First-principles data

crystal, symmetry, case, theory, result
monoclinic Pd₃Pt₃AlIn, "C2/m, No. 12", -, SCAN+rVV10, V/N 15 Å³/atom
CoPdNi3, Cm, "(010) surface, 6.4 Å film", EAM (force field), surface energy 1.9 J/m^2
Pb₃Sn₂Se₅, -, "(010)-oriented film, slab thickness ca. 9 Å, Miller indices {100} referred to the underlying cubic lattice", HSE06, ionization potential 4.4 eV
trigonal Sr₂Ag₃In₆, "P31m, No. 157", "neutral In vacancy (VIn) (10-fold site), 33-atom cell, chemical potentials of the pure elements", r2SCAN, defect formation energy 1.2 eV